Calculated properties

With transition-state theory on optB88-vdW//r²SCAN+rVV10, we obtain for the reaction Mo(CO)6 → Mo(CO)5* + CO at a full inhibitor layer of HCOOH (bound by HCOOH + OH* → CHO2* + H2O; 4.1 per nm²) on a-SiO$_{2}$ slab with 4.1 surface OH per nm² (at a gas pressure of 10 Pa, in a 1.45 nm² simulation cell) (remark: not checked against measurements; an unconfirmed saddle; one patch of a glass that a learned potential made; the slab has a lower form; with estimated vibrations) a log10 of the rate constant from the adsorbed state in s⁻¹ at 250 °C of -0.5.
Calculations on the reaction MoCl5 → MoCl4* + Cl* at a full inhibitor layer of ethanol (bound by EtOH + OH* → C2H5O* + H2O; 4.1 per nm²), less one molecule per cell, on a-TiO$_{2}$ slab with 4.1 surface OH per nm² (at a gas pressure of 10 Pa, in a 1.46 nm² simulation cell) with transition-state theory on rev-vdW-DF2//r²SCAN+rVV10 (remark: not checked against measurements; from a constrained structure, not a true saddle; one patch of a glass that a learned potential made; the constraint may raise the top; with estimated vibrations) yield a log10 of the rate constant from the adsorbed state in s⁻¹ at 400 °C of 11.0.
With transition-state theory on optB88-vdW//r²SCAN+rVV10, we obtain for the reaction Mo(MeCp)(CO)2(NO) → Mo(MeCp)(CO)2* + NO* (Mo(MeCp)(CO)2(NO) = dicarbonyl(methylcyclopentadienyl)(nitrosyl)molybdenum) on clean TiN(100) (at a gas pressure of 10 Pa, in a 1.16 nm² simulation cell) (remark: r2SCAN+rVV10 missed its lab check on sticking probabilities; a structure isn't fully relaxed; with estimated vibrations) a log10 of the rate constant from the adsorbed state in s⁻¹ at 250 °C of -2.3.
Calculations on the reaction Ru(tmm)(CO)2* + H2 → Ru(tmm)(CO)(H2)* + CO on amorphous Si3N4 with 4.3 NH2 and 4.3 NH per nm², carrying the product of Ru(tmm)(CO)3 → Ru(tmm)(CO)2* + CO (at a gas pressure of 10 Pa, in a 1.16 nm² simulation cell) with transition-state theory on ωB97M-V//r²SCAN+rVV10 (remark: not checked against measurements; a lower path may exist; its edge-sharing tetrahedra may be unusually reactive; one patch of a glass that a learned potential made; the slab has a lower form; with estimated vibrations) yield a log10 of the rate constant from the adsorbed state in s⁻¹ at 250 °C of -7.8.
Calculations on the reaction C5H13O2Si* + H2O → C5H14O3Si + H* at a full inhibitor layer of trimethoxy(propyl)silane (bound by Si(nPr)(OMe)3 + H* → SiC5H13O2* + CH4O; 1.6 per nm²) on a-Ta$_{2}$O$_{5}$ slab with 4.7 surface OH per nm² (at a gas pressure of 10 Pa, in a 1.27 nm² simulation cell) with transition-state theory on HSE06-D3(BJ)//r²SCAN+rVV10 (remark: r2SCAN+rVV10 missed its lab check on layers' densities and losses; one patch of a glass that a learned potential made; other bonds change too; the slab has a lower form; with estimated vibrations) yield a log10 of the rate constant from the adsorbed state in s⁻¹ at 250 °C of -12.7.
With transition-state theory on rev-vdW-DF2//r²SCAN+rVV10, we obtain for the reaction O-H* + Si(nBu)(OH)3 → O-Si(nBu)(OH)2* + H2O (Si(nBu)(OH)3 = butyltrihydroxysilane) on amorphous Al2O3 with 7.2 OH per nm² (1.11 nm² cell, gas at 10 Pa) (remark: this method missed its lab check on sticking probabilities; a lower path may exist; one patch of a glass that a learned potential made; the saddle covers only part of the step; the slab has a lower form; with estimated vibrations) a log10 of the rate constant from the adsorbed state in s⁻¹ at 250 °C of 1.4.
With transition-state theory on ωB97M-V//r²SCAN+rVV10, we obtain for the reaction Si(nBu)(OH)3 → C4H11O3Si* + H* (by O-H scission; Si(nBu)(OH)3 = butyltrihydroxysilane) on a-HfO$_{2}$ slab with 6.7 surface OH per nm² (at a gas pressure of 10 Pa, in a 1.19 nm² simulation cell) (remark: r2SCAN+rVV10 missed its lab check on sticking probabilities; one patch of a glass that a learned potential made; other bonds change too) a log10 of the rate constant from the adsorbed state in s⁻¹ at 250 °C of 10.5.
With transition-state theory on HSE06-D3(BJ)//r²SCAN+rVV10, we obtain for the reaction RuCp2 → Ru(C5H5)* + C5H5* (with further changes of bonds, opening one of the surface's Si-Si bonds; RuCp2 = bis(cyclopentadienyl)ruthenium) on Si(100)-(2×1) with two H per dimer, one on each dimer atom (at a gas pressure of 10 Pa, in a 1.18 nm² simulation cell) (remark: r2SCAN+rVV10 missed its lab check on sticking probabilities; a higher saddle may lie on the way; other bonds change too; the saddle covers only part of the step; with estimated vibrations) a log10 of the rate constant from the adsorbed state in s⁻¹ at 250 °C of -12.1.
With transition-state theory on HSE06-D3(BJ)//r²SCAN+rVV10, we obtain for the reaction MoO2Cl2 → MoO2Cl* + Cl* on hydroxylated m-ZrO$_{2}$(-111) with 4.5 bridging OH/nm² (at a gas pressure of 10 Pa, in a 1.33 nm² simulation cell) (remark: r2SCAN+rVV10 missed its lab check on sticking probabilities; includes a rearrangement of the surface; other bonds change too; with estimated vibrations) a log10 of the rate constant from the adsorbed state in s⁻¹ at 250 °C of 7.8.
Calculations on the reaction SiPh(OMe)3 → SiPh(OMe)2* + OMe* (SiPh(OMe)3 = trimethoxy(phenyl)silane) on bare tungsten(110) (at a gas pressure of 10 Pa, in a 1.13 nm² simulation cell) with transition-state theory on rev-vdW-DF2//r²SCAN+rVV10 (remark: this method missed its lab check on sticking probabilities; crowded by its periodic images) yield a log10 of the rate constant from the adsorbed state in s⁻¹ at 250 °C of 8.1.
With transition-state theory on HSE06-D3(BJ)//r²SCAN+rVV10, we obtain for the reaction HfCpCl3 → Hf(C5H5)Cl2* + Cl* (HfCpCl3 = trichloro(cyclopentadienyl)hafnium) on W native oxide, modeled as a-WO$_{3}$ with 4.1 OH/nm² (at a gas pressure of 10 Pa, in a 1.46 nm² simulation cell) (remark: r2SCAN+rVV10 missed its lab check on sticking probabilities; one patch of a glass that a learned potential made; with estimated vibrations) a log10 of the rate constant from the adsorbed state in s⁻¹ at 250 °C of -0.5.
With transition-state theory on optB88-vdW//r²SCAN+rVV10, we obtain for the reaction N-H* + PH2(tBu) → N-PH(tBu)* + H2 (PH2(tBu) = (tert-butyl)phosphine) on amorphous Si$_{2}$N$_{2}$O surface terminated with 1.7 NH$_{2}$, 3.4 OH and 3.4 NH groups per nm² (at a gas pressure of 10 Pa, in a 1.18 nm² simulation cell) (remark: r2SCAN+rVV10 missed its lab check on sticking probabilities; its edge-sharing tetrahedra may be unusually reactive; one patch of a glass that a learned potential made; the slab has a lower form; with estimated vibrations) a log10 of the rate constant from the adsorbed state in s⁻¹ at 250 °C of -9.9.
With transition-state theory on rev-vdW-DF2//r²SCAN+rVV10, we obtain for the reaction Hf(NMe2)4 → C8H23HfN4* + H* (by C-H scission; Hf(NMe2)4 = tetrakis(dimethylamido)hafnium) at a full inhibitor layer of acetylacetone (enol) (bound by Hacac → C5H7O2* + ½ H2; 2.7 per nm²), less one molecule per cell, on bare copper(111) (at a gas pressure of 10 Pa, in a 1.48 nm² simulation cell) (remark: not checked against measurements; the inhibitors move aside, over an unknown barrier; with estimated vibrations) a log10 of the rate constant from the adsorbed state in s⁻¹ at 250 °C of 4.5.
Calculations on the reaction [C6H5N]H* + Hf(NMe2)4 → [C6H5N]Hf(NMe2)3* + HNMe2 (Hf(NMe2)4 = tetrakis(dimethylamido)hafnium) at a full inhibitor layer of aniline (bound by aniline + OH* → C6H6N* + H2O; 3.6 per nm²) on wz-CoO(0001) with 5.7 bridging OH nm⁻², as a model of the native oxide on cobalt (at a gas pressure of 10 Pa, in a 1.40 nm² simulation cell) with transition-state theory on rev-vdW-DF2//r²SCAN+rVV10 (remark: not checked against measurements; this method nearly closes the oxide's gap; with estimated vibrations) yield a log10 of the rate constant from the adsorbed state in s⁻¹ at 250 °C of -15.7.
Calculations on the reaction HfCl4 → HfCl3* + Cl* at a full inhibitor layer of methanesulfonic acid (bound by MeSO3H → CH3SO3* + ½ H2; 5.7 per nm²), less one molecule per cell, on bare ruthenium(0001) (at a gas pressure of 10 Pa, in a 1.57 nm² simulation cell) with transition-state theory on rev-vdW-DF2//r²SCAN+rVV10 (remark: not checked against measurements; a lower path may exist; from a constrained structure, not a true saddle; includes a rearrangement of the surface; the inhibitors move aside, over an unknown barrier; the top may be a constrained point on the way into the layer; with estimated vibrations) yield a log10 of the rate constant from the adsorbed state in s⁻¹ at 250 °C of 0.8.
Calculations on the reaction MoO2Cl2 → MoO2Cl* + Cl* at a full inhibitor layer of butanethiol (bound by BuSH → C4H9S* + ½ H2; 5.4 per nm²) on bare platinum(111) (at a gas pressure of 10 Pa, in a 1.67 nm² simulation cell) with transition-state theory on rev-vdW-DF2//r²SCAN+rVV10 (remark: not checked against measurements; from a constrained structure, not a true saddle; the top may be a constrained point on the way into the layer; with estimated vibrations) yield a log10 of the rate constant from the adsorbed state in s⁻¹ at 400 °C of -0.5.